{"formula": "CaPbI4", "sg": "C2/m, No. 12", "xc": "r2SCAN+rVV10 shifted to the HSE06 gap", "static refractive index n(0)": 2.21, "electronic part of the relative permittivity (εel)": 4.90, "refractive index n (λ = 589 nm)": 2.34, "long-wavelength birefringence": 0.057, "optical birefringence at 589 nm": 0.071, "Abbe number (νd)": 13}
{"formula": "Fe(IO3)3", "sg": "P63, No. 173", "xc": "r2SCAN shifted to the HSE06 gap", "static refractive index n(0)": 2.01, "electronic part of the relative permittivity (εel)": 4.05, "refractive index n (λ = 589 nm)": 2.07, "long-wavelength birefringence": 0.168, "optical birefringence at 589 nm": 0.189, "Abbe number (νd)": 23}